Simulation summary

| Formula | Symmetry | System | Functional | Remark | Long-wavelength transverse optical (TO) phonon frequency [cm-1] | measured |
|---|---|---|---|---|---|---|
| rock-salt MgS | - | - | r2SCANh | - | 237 | zone-centre TO phonon = 251 cm⁻¹ (NaCl type) |
| rock-salt LaS | Fm-3m | - | AM05 | - | 264 | - |
| chalcopyrite GaAgS2 | - | - | DFT-r2SCAN | the highest polar mode's | 360 | - |
| KTaO3 | Pm-3m | - | vdW-DF2 | the highest polar mode's | 502 | - |
| monoclinic Pb2KCl5 | P2_1/c | - | r2SCAN+D4 | it relaxed far from the starting structure; the highest polar mode's | 218 | - |
| NaCl-type TmTe | - | 4f states included as valence states | RPBE | - | 108 | zone-centre TO phonon = 115 cm⁻¹ (IR reflectivity) |
| rock-salt LiCl | - | - | PET-MAD, harmonic, on a structure that the potential relaxed and DFT didn't | - | 192 | zone-centre TO phonon = 191 cm⁻¹ (infrared reflectivity oscillator fit) |
| 3C-SiC | F-43m | - | BEEF-vdW | - | 779 | zone-centre TO phonon = 794 cm⁻¹ (zincblende, 298 K) |